Relaxed structures from a DFT study of an O vacancy near the interface of amorphous La2O3 on amorphous HfO2

They can include metastable forms and reference structures, such as a clean host or a free molecule. Learned potentials proposed many of the starting structures, and made any amorphous part.

A periodic cell (Hf40La36O133), relaxed in r2SCAN:
209
Lattice="11 0 0 0 11 0 0 0 24.8596" pbc="T T T"
La 1.984 9.154 0.099
La 1.227 4.695 0.316
O 4.431 6.155 0.292
O 8.282 2.161 0.365
Hf 9.681 7.108 0.352
O 0.598 7.349 0.871
La 7.616 10.544 0.921
O 0.728 10.821 0.875
La 4.372 1.937 1.101
O 8.871 8.513 1.447
O 0.327 3.019 1.501
La 7.588 4.349 1.469
O 5.912 8.564 1.584
O 9.511 5.618 1.722
O 2.908 8.543 2.065
O 6.016 0.597 2.263
O 3.743 3.797 2.366
La 4.05 6.004 2.848
La 0.766 0.789 2.971
O 3.258 0.834 3.124
O 6.389 5.708 3.055
La 4.569 9.784 3.237
La 0.816 7.957 3.347
O 9.495 0.144 3.394
La 7.706 7.705 3.42
O 8.165 3.463 3.544
La 10.606 4.269 3.685
O 1.594 5.855 3.764
La 7.575 1.22 4.016
O 0.98 2.578 4.541
La 3.468 2.772 4.536
O 9.746 7.835 4.461
O 6.626 9.424 4.513
O 1.121 10.02 4.48
O 4.295 4.94 5.042
O 3.889 8.191 4.991
O 5.777 2.257 5.272
La 6.619 4.502 5.289
La 9.889 10.069 5.694
O 7.339 6.656 5.814
O 10.01 4.365 5.875
O 8.505 0.917 6.197
La 2.667 10.456 6.245
La 2.626 6.39 6.326
O 0.7 7.677 6.488
La 9.625 6.566 6.619
La 5.699 8.228 6.557
O 2.839 1.919 6.74
La 0.494 2.613 6.91
O 5.082 10.456 7.127
O 0.585 10.863 7.19
La 6.585 1.223 7.423
O 1.677 4.547 7.639
O 9.104 8.827 7.642
O 4.349 5.835 7.888
O 3.088 8.682 7.854
O 6.489 3.529 7.96
La 3.916 3.501 8.258
La 0.674 8.822 8.546
O 9.628 6.061 8.944
O 5.936 8.13 9.096
O 0.505 2.374 9.319
La 4.381 9.971 9.392
O 7.44 0.248 9.532
O 4.492 1.385 9.544
La 7.723 4.845 9.559
La 8.083 8.918 9.695
La 0.566 4.936 9.919
La 3.978 6.628 9.973
O 1.703 7.089 10.018
O 2.108 10.329 10.008
La 9.729 0.99 10.195
O 2.895 4.064 10.366
O 10.263 9.635 10.374
O 9.163 3.421 10.555
La 2.159 1.453 10.697
O 5.903 4.126 11.114
La 6.143 1.815 11.275
O 3.942 8.599 11.565
O 7.817 6.011 11.709
La 1.306 8.879 11.788
O 8.371 1.226 12.125
O 0.138 1.382 12.221
O 4.427 5.908 12.347
O 7.707 9.584 12.339
O 3.895 1.681 12.36
O 0.928 4.657 12.426
O 10.792 7.103 12.361
La 3.146 3.939 12.779
Hf 6.377 5.179 12.819
La 9.646 3.249 12.877
La 8.68 7.694 13.111
O 2.096 10.767 13.187
O 7.212 3.339 13.347
Hf 4.242 7.716 13.324
Hf 8.04 0.038 13.629
O 6.041 0.79 13.6
O 2.238 7.489 13.577
O 6.239 7.218 13.683
Hf 0.737 6.184 13.823
Hf 3.911 0.388 13.99
Hf 0.492 0.603 14.133
O 4.432 9.451 14.419
O 9.593 1.425 14.523
O 5.226 4.396 14.481
O 1.345 2.322 14.642
O 10.597 4.567 14.734
O 7.9 5.831 14.814
O 2.39 5.048 14.896
Hf 6.288 2.497 14.952
O 10.313 7.25 15.035
O 4.197 2.012 15.068
O 7.665 8.982 15.45
O 4.462 7.069 15.487
O 7.483 0.803 15.683
Hf 6.576 7.131 15.752
O 2.711 10.884 15.889
Hf 1.135 3.743 16.007
O 8.088 3.343 16.056
Hf 4.129 4.911 16.12
Hf 9.366 5.409 16.147
Hf 9.719 8.902 16.106
O 10.975 10.931 16.144
Hf 3.961 9.096 16.401
O 5.118 0.02 16.477
Hf 9.288 1.419 16.663
O 5.468 3.024 16.871
O 2.927 3.438 16.88
O 0.381 5.67 16.904
O 8.653 7.164 17.044
Hf 6.835 10.268 17.039
Hf 3.769 1.529 17.162
O 10.684 2.879 17.151
O 5.94 5.579 17.202
O 2.228 8.369 17.161
O 5.764 8.457 17.223
O 8.837 10.436 17.444
Hf 1.451 10.327 17.545
O 3.339 6.046 17.64
O 10.862 8.903 17.776
Hf 7.119 3.654 17.874
O 1.847 1.364 18.025
O 8.773 4.864 18.064
O 7.912 1.812 18.198
Hf 1.423 6.621 18.299
O 3.49 10.295 18.26
O 1.423 4.497 18.992
Hf 4.842 6.249 18.963
O 6.259 10.319 18.988
O 10.124 1.033 19.121
O 4.618 1.68 19.132
Hf 0.579 2.617 19.166
Hf 8.889 6.503 19.201
O 8.483 8.492 19.224
Hf 9.863 9.996 19.343
O 6.853 6.5 19.64
O 0.948 10.297 19.571
O 10.859 6.938 19.664
O 4.463 4.55 19.827
O 7.043 3.412 19.872
Hf 4.475 10.779 19.939
O 2.712 6.639 20.088
O 4.788 7.939 20.079
Hf 6.694 8.618 20.152
O 9.948 3.284 20.311
Hf 8.447 1.842 20.355
O 1.73 2.594 20.829
Hf 5.264 2.829 20.787
Hf 2.436 4.669 20.812
O 8.487 10.737 20.794
O 3.169 9.64 21.167
O 9.069 5.843 21.29
O 10.351 9.099 21.252
O 5.751 9.947 21.406
O 0.651 5.191 21.502
Hf 1.237 9.931 21.481
O 4.132 1.049 21.648
O 6.714 1.665 21.636
Hf 3.622 7.632 21.848
O 7.573 7.931 21.803
Hf 10.83 7.008 21.942
O 3.734 3.496 22.015
Hf 10.116 4.024 22.274
O 6.126 4.226 22.302
O 9.097 2.177 22.41
O 1.548 8.105 22.437
Hf 7.362 5.93 22.503
Hf 8.576 9.552 22.546
O 2.994 5.831 22.588
O 1.09 0.434 22.681
O 5.387 6.674 22.684
Hf 2.489 2.004 22.809
Hf 5.005 10.699 23.122
O 0.658 3.117 23.357
O 8.403 4.378 23.426
O 9.716 8.068 23.378
Hf 7.263 2.552 23.492
Hf 4.518 4.76 23.612
O 10.62 5.731 23.663
O 4.124 8.807 23.651
O 6.711 9.423 23.836
O 9.09 10.724 23.974
O 3.368 0.566 24.116
O 6.064 0.972 24.199
O 3.085 3.378 24.365
O 7.429 6.612 24.452
La 10.489 1.428 24.574
Hf 5.699 7.737 24.657
O 5.862 3.619 24.766

A periodic cell (Hf40La36O133, charge -2), relaxed in r2SCAN:
209
Lattice="11 0 0 0 11 0 0 0 24.8596" pbc="T T T"
La 1.989 9.171 0.073
La 1.241 4.723 0.255
O 4.464 6.147 0.31
Hf 9.673 7.117 0.337
O 8.299 2.16 0.37
O 0.602 7.353 0.854
La 7.63 10.558 0.91
O 0.719 10.819 0.889
La 4.385 1.944 1.087
O 0.337 3.048 1.488
La 7.589 4.345 1.464
O 8.898 8.529 1.463
O 5.924 8.55 1.598
O 9.49 5.65 1.749
O 2.902 8.558 2.054
O 6.014 0.597 2.264
O 3.777 3.799 2.385
La 4.058 6.019 2.855
La 0.763 0.797 2.975
O 6.394 5.713 3.059
O 3.253 0.833 3.162
La 4.573 9.781 3.225
La 0.781 7.974 3.293
O 9.504 0.154 3.443
La 7.711 7.706 3.421
O 8.152 3.443 3.534
La 10.609 4.294 3.649
O 1.593 5.892 3.747
La 7.549 1.203 4.041
O 0.975 2.601 4.526
La 3.459 2.795 4.537
O 9.748 7.836 4.481
O 6.649 9.45 4.505
O 1.117 10.008 4.476
O 3.939 8.176 4.965
O 4.29 4.943 5.063
O 5.762 2.249 5.287
La 6.625 4.505 5.294
La 9.879 10.066 5.698
O 9.98 4.392 5.832
O 7.328 6.674 5.82
O 8.479 0.909 6.228
La 2.68 10.54 6.221
La 2.619 6.457 6.335
O 0.664 7.667 6.552
La 5.702 8.258 6.571
La 9.601 6.568 6.663
O 2.815 1.955 6.766
La 0.44 2.68 6.902
O 5.127 10.498 7.132
O 0.578 10.919 7.159
La 6.583 1.26 7.477
O 1.687 4.585 7.589
O 9.114 8.815 7.678
O 6.461 3.621 7.833
O 3.074 8.81 7.785
O 4.351 5.921 7.878
La 3.927 3.571 8.198
La 0.674 8.926 8.537
O 9.577 5.843 8.959
O 5.902 8.151 9.118
O 0.281 2.512 9.275
La 4.362 10.045 9.415
O 4.57 1.47 9.481
O 7.378 0.223 9.638
La 7.608 4.775 9.568
La 8.033 8.97 9.765
La 0.648 5.056 9.919
O 1.754 7.114 9.907
La 4.05 6.664 10.016
O 2.093 10.409 9.967
La 9.708 0.993 10.291
O 2.86 4.08 10.29
O 10.248 9.625 10.394
La 2.099 1.572 10.581
O 8.443 2.941 10.633
O 5.763 4.215 11.109
La 6.183 1.858 11.299
O 3.923 8.627 11.529
O 7.961 5.746 11.795
La 1.307 8.838 11.779
O 0.198 1.707 12.017
O 7.62 9.445 12.245
O 3.772 1.664 12.295
O 10.842 7.023 12.304
O 0.941 4.668 12.428
O 4.394 5.984 12.373
La 3.147 3.964 12.737
O 8.994 0.942 12.78
La 9.533 3.419 12.859
Hf 6.331 5.201 12.867
La 8.734 7.588 13.075
O 1.729 10.683 13.116
O 7.162 3.324 13.274
Hf 4.269 7.819 13.357
O 6.141 0.88 13.469
O 6.253 7.23 13.644
O 2.272 7.482 13.589
Hf 10.935 0.528 13.816
Hf 7.832 10.706 13.798
Hf 0.755 6.218 13.879
Hf 3.373 0.525 13.975
O 4.26 9.647 14.33
O 1.764 1.961 14.359
O 5.182 4.408 14.488
O 10.628 4.649 14.737
O 7.89 5.799 14.734
O 10.254 2.181 14.8
Hf 6.271 2.43 14.895
O 2.309 4.902 14.889
O 10.277 7.309 14.982
O 4.287 1.944 15.077
O 7.72 9.061 15.321
O 4.492 7.25 15.466
Hf 1.016 3.294 15.6
O 7.46 0.886 15.676
Hf 6.604 7.087 15.779
Hf 9.838 9.215 15.856
O 8.069 3.386 16.019
O 0.149 10.949 16.033
O 2.797 10.916 16.002
Hf 4.021 4.722 16.16
Hf 9.337 5.405 16.164
Hf 4.04 9.161 16.373
Hf 9.348 1.386 16.497
O 5.22 0.016 16.585
O 2.756 3.259 16.779
O 5.393 3.044 16.914
O 8.407 7.044 17.019
O 0.146 5.887 17.053
Hf 6.922 10.275 17.115
Hf 3.8 1.481 17.193
O 10.809 2.848 17.198
O 5.884 5.568 17.164
O 2.322 8.374 17.159
O 5.87 8.485 17.215
O 8.934 10.493 17.412
Hf 1.492 10.297 17.535
O 3.317 5.969 17.602
O 10.877 8.946 17.671
Hf 7.143 3.578 17.848
O 8.767 4.798 18.087
O 1.9 1.281 18.166
O 8.012 1.792 18.192
Hf 1.401 6.64 18.285
O 3.552 10.263 18.306
Hf 4.851 6.248 18.913
O 1.449 4.553 19.028
O 6.309 10.335 19.036
Hf 0.625 2.636 19.111
Hf 8.901 6.506 19.11
O 4.659 1.669 19.166
O 8.487 8.502 19.155
O 10.226 0.986 19.305
Hf 9.925 9.953 19.301
O 6.88 6.499 19.631
O 1.005 10.134 19.561
O 10.85 7.013 19.705
O 4.495 4.566 19.823
O 7.066 3.377 19.864
Hf 4.507 10.768 19.959
O 2.76 6.661 20.106
O 4.822 7.947 20.051
Hf 6.732 8.61 20.15
Hf 8.503 1.814 20.332
O 9.98 3.292 20.306
O 1.772 2.635 20.846
Hf 5.301 2.83 20.78
Hf 2.457 4.69 20.813
O 8.466 10.698 20.775
O 3.203 9.651 21.226
O 9.084 5.831 21.278
O 10.352 9.135 21.28
O 5.769 9.915 21.439
O 0.68 5.228 21.529
Hf 1.252 9.931 21.483
O 4.151 1.053 21.675
O 6.737 1.659 21.652
Hf 3.645 7.635 21.821
O 7.617 7.928 21.802
Hf 10.815 7.031 21.918
O 3.778 3.515 22.021
Hf 10.129 4.033 22.239
O 6.159 4.233 22.303
O 9.128 2.173 22.416
O 1.557 8.107 22.43
Hf 7.394 5.928 22.489
Hf 8.584 9.575 22.528
O 3.017 5.848 22.622
O 1.113 0.45 22.68
O 5.416 6.682 22.685
Hf 2.51 2.021 22.784
Hf 5.008 10.692 23.134
O 0.675 3.137 23.349
O 8.421 4.371 23.421
O 9.729 8.094 23.389
Hf 7.288 2.549 23.477
Hf 4.545 4.768 23.6
O 10.606 5.74 23.673
O 4.14 8.803 23.685
O 6.727 9.42 23.858
O 9.096 10.745 23.971
O 3.374 0.561 24.141
O 6.075 0.97 24.209
O 3.104 3.385 24.363
O 7.459 6.612 24.453
La 10.508 1.446 24.553
Hf 5.716 7.735 24.657
O 5.877 3.612 24.765

A periodic cell (Hf40La36O133, charge -2), relaxed in r2SCAN:
209
Lattice="11 0 0 0 11 0 0 0 24.8596" pbc="T T T"
La 1.978 9.173 0.059
La 1.219 4.723 0.31
O 4.465 6.186 0.299
Hf 9.669 7.128 0.333
O 8.299 2.188 0.375
O 0.598 7.366 0.858
La 7.625 10.563 0.914
O 0.729 10.837 0.868
La 4.377 1.955 1.092
O 0.326 3.035 1.512
La 7.592 4.353 1.49
O 8.886 8.534 1.46
O 5.929 8.584 1.576
O 9.499 5.654 1.739
O 2.896 8.565 2.042
O 6.008 0.599 2.263
O 3.757 3.792 2.386
La 4.053 6.008 2.856
La 0.75 0.774 2.979
O 6.381 5.719 3.055
O 3.241 0.823 3.158
La 4.565 9.779 3.217
La 0.792 7.939 3.307
O 9.48 0.142 3.411
La 7.71 7.696 3.421
O 8.147 3.45 3.561
La 10.598 4.251 3.698
O 1.573 5.838 3.724
La 7.54 1.205 4.046
O 9.748 7.807 4.478
O 6.627 9.422 4.506
O 1.092 9.986 4.476
O 0.955 2.552 4.565
La 3.44 2.773 4.551
O 4.27 4.937 5.048
O 3.899 8.156 4.96
O 5.737 2.227 5.273
La 6.584 4.485 5.341
La 9.864 10.045 5.69
O 7.317 6.654 5.824
O 10 4.336 5.887
O 8.473 0.877 6.218
La 2.665 10.497 6.221
La 2.621 6.377 6.361
La 5.674 8.244 6.548
O 0.675 7.596 6.552
La 9.599 6.523 6.662
O 2.804 1.906 6.769
La 0.45 2.604 6.974
O 5.089 10.467 7.106
O 0.56 10.875 7.171
La 6.561 1.222 7.485
O 9.124 8.774 7.647
O 1.659 4.521 7.656
O 6.454 3.588 7.804
O 3.06 8.773 7.808
O 4.322 5.833 7.904
La 3.884 3.46 8.31
La 0.674 8.864 8.536
O 9.554 5.882 8.976
O 5.87 8.122 9.091
O 4.695 1.407 9.43
O 0.33 2.418 9.409
La 4.352 10.042 9.415
O 7.403 0.074 9.574
La 7.61 4.716 9.554
La 8.042 8.808 9.7
La 0.631 5 9.956
La 4.044 6.634 10.01
O 1.756 7.092 9.956
O 2.069 10.375 10.024
La 9.643 0.839 10.271
O 2.864 4.049 10.357
O 10.241 9.473 10.394
O 8.498 2.927 10.536
La 1.949 1.435 10.908
O 5.792 4.105 11.148
La 6.257 1.779 11.323
O 3.934 8.579 11.569
O 7.919 5.732 11.773
La 1.327 8.79 11.789
O 10.993 1.304 12.19
O 7.594 9.307 12.244
O 3.913 1.625 12.253
O 10.853 6.932 12.262
O 8.382 0.973 12.397
O 0.915 4.498 12.399
O 4.436 5.914 12.355
La 3.219 3.88 12.747
La 9.572 3.099 12.896
Hf 6.347 5.111 12.874
La 8.732 7.462 13.048
O 2.035 10.677 13.085
O 7.145 3.224 13.349
Hf 4.258 7.71 13.366
O 2.264 7.353 13.545
O 5.952 0.687 13.627
O 6.259 7.15 13.668
Hf 7.782 10.638 13.664
Hf 0.766 6.037 13.798
Hf 3.761 0.452 13.948
O 1.784 2.055 14.181
Hf 0.448 0.377 14.279
O 4.352 9.501 14.395
O 5.223 4.412 14.521
O 10.101 1.878 14.826
O 10.654 4.479 14.764
O 7.917 5.753 14.807
O 2.323 4.857 14.862
O 10.3 7.129 14.892
Hf 6.306 2.372 14.988
O 4.271 2.029 15.054
O 7.662 8.983 15.346
O 4.476 7.127 15.493
O 0.51 9.767 15.51
O 7.641 0.812 15.596
Hf 1.065 3.176 15.655
Hf 6.609 7.071 15.758
O 2.802 10.982 15.907
Hf 9.821 8.763 16.027
O 8.058 3.362 16.108
Hf 4.021 4.786 16.131
Hf 9.392 5.273 16.194
Hf 4.034 9.129 16.407
O 5.259 0.069 16.495
Hf 9.382 1.515 16.754
O 2.779 3.3 16.786
O 5.393 3.044 16.905
O 8.574 7.104 16.983
Hf 6.951 10.286 17.043
O 0.103 5.99 17.105
Hf 3.803 1.508 17.191
O 10.688 3.116 17.214
O 5.917 5.562 17.204
O 2.346 8.379 17.227
O 5.845 8.48 17.207
O 9 10.457 17.304
Hf 1.434 10.369 17.395
O 3.324 5.981 17.625
O 10.876 8.887 17.793
Hf 7.065 3.658 17.902
O 1.899 1.383 18.126
O 8.708 4.848 18.122
O 7.835 1.783 18.214
O 3.537 10.381 18.221
Hf 1.419 6.704 18.303
Hf 4.856 6.271 18.919
O 1.461 4.59 19.029
O 6.311 10.335 18.978
O 10.104 1.13 19.055
Hf 0.647 2.707 19.102
Hf 8.957 6.557 19.119
O 4.679 1.707 19.159
O 8.507 8.551 19.151
Hf 9.909 10.062 19.259
O 0.955 10.332 19.509
O 6.904 6.544 19.617
O 4.513 4.585 19.832
O 10.887 7.01 19.754
O 7.069 3.437 19.91
Hf 4.515 10.798 19.916
O 4.827 7.977 20.031
O 2.771 6.686 20.108
Hf 6.736 8.631 20.126
Hf 8.479 1.885 20.343
O 9.994 3.309 20.327
O 1.761 2.667 20.839
Hf 5.285 2.85 20.803
Hf 2.462 4.722 20.823
O 8.531 10.795 20.768
O 3.194 9.666 21.13
O 10.365 9.165 21.239
O 9.094 5.863 21.281
Hf 1.254 9.974 21.414
O 5.777 9.958 21.401
O 4.144 1.071 21.646
O 0.692 5.241 21.551
O 6.726 1.685 21.665
Hf 3.651 7.673 21.809
O 7.632 7.973 21.787
Hf 10.84 7.059 21.926
O 3.764 3.533 22.03
Hf 10.13 4.065 22.262
O 6.144 4.26 22.32
O 9.113 2.213 22.425
O 1.571 8.152 22.403
Hf 7.391 5.96 22.476
Hf 8.618 9.606 22.507
O 1.111 0.464 22.643
O 3.033 5.884 22.61
O 5.423 6.724 22.667
Hf 2.497 2.043 22.787
Hf 5.027 10.734 23.111
O 0.669 3.146 23.366
O 8.412 4.41 23.423
O 9.758 8.136 23.386
Hf 7.281 2.585 23.493
Hf 4.535 4.795 23.617
O 10.61 5.76 23.682
O 4.139 8.85 23.651
O 6.726 9.457 23.832
O 9.089 10.768 23.966
O 3.378 0.6 24.112
O 6.072 1.002 24.214
O 3.095 3.42 24.372
O 7.463 6.657 24.43
La 10.501 1.457 24.559
Hf 5.719 7.773 24.633
O 5.872 3.641 24.785

A periodic cell (Hf40La36O133, charge +2), relaxed in HSE06:
209
Lattice="11 0 0 0 11 0 0 0 24.8596" pbc="T T T"
La 1.981 9.189 0.103
La 1.186 4.684 0.306
O 4.424 6.174 0.285
Hf 9.673 7.133 0.343
O 8.288 2.19 0.361
O 0.588 7.397 0.847
La 7.586 10.542 0.898
O 0.731 10.852 0.893
La 4.396 1.954 1.094
O 0.324 3.016 1.505
La 7.611 4.372 1.453
O 8.87 8.524 1.462
O 5.915 8.61 1.556
O 9.541 5.623 1.692
O 2.888 8.576 2.06
O 6.031 0.617 2.269
O 3.772 3.773 2.378
La 4.024 5.981 2.81
La 0.786 0.79 2.989
O 6.383 5.735 3.032
O 3.268 0.815 3.188
La 4.573 9.782 3.214
La 0.78 7.968 3.285
La 7.718 7.717 3.421
O 9.524 0.193 3.471
O 8.16 3.506 3.531
La 10.646 4.273 3.664
O 1.588 5.89 3.703
La 7.591 1.275 3.998
O 1.021 2.591 4.545
La 3.494 2.768 4.534
O 9.753 7.837 4.488
O 6.606 9.395 4.506
O 1.079 9.996 4.497
O 4.273 4.965 5
O 3.883 8.243 5.014
La 6.586 4.57 5.187
O 5.811 2.31 5.293
La 9.87 10.073 5.662
O 10.098 4.371 5.844
O 7.322 6.676 5.793
O 8.444 0.868 6.188
La 2.651 10.524 6.199
La 2.633 6.417 6.294
La 5.696 8.288 6.499
La 9.587 6.517 6.64
O 0.661 7.532 6.623
O 2.854 1.952 6.758
La 0.531 2.682 6.895
O 5.076 10.511 7.117
O 0.542 10.907 7.193
La 6.575 1.245 7.384
O 1.745 4.544 7.654
O 9.123 8.779 7.68
O 3.009 8.838 7.81
O 4.326 5.893 7.867
O 6.452 3.508 8.067
La 3.95 3.528 8.246
La 0.663 8.882 8.498
O 9.628 5.669 8.911
O 5.873 8.209 9.091
La 4.31 10.057 9.337
O 0.38 2.481 9.401
O 7.443 0.237 9.549
O 4.469 1.417 9.615
La 7.754 4.6 9.636
La 8.02 8.976 9.633
La 0.743 5.046 9.83
La 4.094 6.72 9.933
O 1.796 7.17 9.991
O 2.041 10.448 10.032
La 9.801 0.883 10.062
O 2.937 4.063 10.342
O 10.239 9.524 10.382
La 2.132 1.524 10.748
O 8.556 2.729 10.824
O 5.89 4.084 11.215
La 6.19 1.789 11.252
O 3.942 8.666 11.548
O 7.932 5.938 11.709
La 1.368 8.866 11.726
O 10.877 1.226 12.164
O 4.526 5.974 12.298
O 10.832 7.114 12.313
O 7.858 9.854 12.303
O 3.87 1.695 12.384
O 0.936 4.628 12.368
La 3.271 4.024 12.685
La 9.741 3.212 12.89
Hf 6.469 5.186 12.856
La 8.758 7.736 12.976
O 1.99 10.804 13.203
Hf 4.274 7.75 13.294
O 7.329 3.329 13.362
O 2.267 7.464 13.51
O 6.18 0.843 13.584
O 6.306 7.309 13.618
Hf 0.763 6.156 13.766
Hf 3.824 0.41 13.987
Hf 7.969 10.799 13.999
Hf 0.317 0.509 14.13
O 9.941 9.791 14.202
O 9.358 1.349 14.367
O 5.254 4.389 14.438
O 4.415 9.499 14.387
O 1.087 2.3 14.554
O 10.565 4.584 14.677
O 2.393 5.01 14.817
O 7.866 5.83 14.75
Hf 6.34 2.514 14.943
O 10.284 7.205 14.962
O 4.237 1.992 15.067
O 7.629 9.153 15.307
O 4.485 7.082 15.417
Hf 6.572 7.158 15.7
O 7.42 0.85 15.835
Hf 1.104 3.725 15.93
O 2.694 10.898 15.877
O 8.1 3.348 16.093
Hf 4.13 4.894 16.084
Hf 9.363 5.469 16.089
Hf 9.708 8.86 16.089
O 10.96 0.129 16.209
Hf 3.943 9.136 16.388
O 5.088 0.01 16.5
Hf 9.27 1.465 16.797
O 2.897 3.425 16.798
O 0.379 5.677 16.841
O 5.454 3.081 16.86
O 8.562 7.262 16.893
O 10.678 2.945 17.15
Hf 6.793 10.302 17.128
Hf 3.785 1.552 17.172
O 5.93 5.612 17.158
O 2.232 8.403 17.162
O 5.779 8.489 17.158
O 8.815 10.398 17.42
Hf 1.441 10.387 17.543
O 3.339 6.041 17.581
O 10.86 8.939 17.711
Hf 7.099 3.718 17.874
O 1.868 1.402 18.037
O 8.741 4.968 18.014
O 7.86 1.844 18.248
Hf 1.424 6.595 18.273
O 3.47 10.335 18.258
Hf 4.806 6.259 18.945
O 10.091 1.059 18.965
O 1.425 4.517 18.973
O 6.239 10.319 19.034
O 4.632 1.694 19.133
Hf 0.586 2.647 19.144
O 8.466 8.482 19.216
Hf 8.876 6.501 19.269
Hf 9.838 10.007 19.312
O 6.818 6.512 19.624
O 10.852 6.947 19.619
O 0.895 10.342 19.563
O 4.449 4.556 19.804
O 7.038 3.47 19.872
O 2.724 6.637 20.041
Hf 4.447 10.797 19.956
O 4.769 7.947 20.065
Hf 6.67 8.603 20.169
O 9.95 3.27 20.304
Hf 8.426 1.87 20.363
O 1.718 2.625 20.825
Hf 5.264 2.861 20.784
Hf 2.435 4.684 20.807
O 8.526 10.776 20.778
O 3.135 9.65 21.135
O 10.341 9.096 21.232
O 9.062 5.854 21.278
O 5.719 9.94 21.411
O 0.641 5.205 21.483
Hf 1.214 9.949 21.469
O 4.126 1.061 21.649
O 6.714 1.695 21.625
Hf 3.617 7.659 21.842
O 7.584 7.94 21.796
Hf 10.839 7.021 21.947
O 3.729 3.509 22.011
Hf 10.12 4.03 22.272
O 6.113 4.245 22.312
O 9.088 2.2 22.411
O 1.543 8.124 22.42
Hf 7.352 5.943 22.515
Hf 8.588 9.566 22.54
O 3.003 5.851 22.55
O 1.096 0.442 22.682
O 5.388 6.7 22.686
Hf 2.484 2.021 22.81
Hf 5.003 10.721 23.127
O 0.641 3.123 23.369
O 8.402 4.399 23.413
O 9.716 8.083 23.368
Hf 7.264 2.574 23.498
Hf 4.503 4.774 23.615
O 10.619 5.745 23.647
O 4.109 8.831 23.64
O 6.706 9.441 23.823
O 9.085 10.733 23.974
O 3.379 0.6 24.122
O 6.071 0.988 24.2
O 3.073 3.405 24.365
O 7.423 6.629 24.452
La 10.483 1.429 24.584
Hf 5.688 7.754 24.644
O 5.861 3.636 24.773
